* Co-Ni-Cu compound CoNi5Cu4 (space group P4/mmm), Zn on the Cu site (Zn_Cu) (site 2 of 2), doped with 12.5% zinc: r2SCAN mean density of states in a window of roughly ±0.4 eV centred on EF 0.974 states/eV per atom, spin polarization near the Fermi level -43.66 %, M_tot per cell 7.789 μB, maximum site-projected spin moment 2.049 μB
* Bi3C2Sc6 (space group I4/mmm), (101) slab, film 13.0 angstroms in thickness: HSE12s (remark: doubtful: it includes the strain energy of another functional's geometry) γ_surf 0.97 J/m2
* Co6ZnCd2Si3 (space group Cmmm): r2SCAN bulk modulus 183 GPa
* CaMgIn (space group I4/mmm), neutral In vacancy, 30-atom cell: PBEsol mean density of states in a window of roughly ±0.4 eV centred on EF 0.657 states/eV per atom